First-principles data

Within DFT (PBEsol), Sc substituting for Sr (site 1 of 2) in Sr6S5Se (C2/m) (1 in 24) (remark: doubtful) is found to have an energy of substitution of 1.26 eV. Within DFT (PBEsol), Sc-site Ta in Sc-Al compound ScAl₂ (P6₃/mmc) (1 out of 12) is found to have an energy of substitution of 1.03 eV.